orthorhombic RuTa<sub>5</sub> (Cmmm), +1.5% shear strain between [010] and [100] by DFT-r2SCAN → avg. NN distance r<sub>NN</sub> 2.765 angstrom, min. Ta–1NN distance 2.755 angstrom, maximum first-shell Ta–neighbour separation r<sub>max</sub> 3.332 angstrom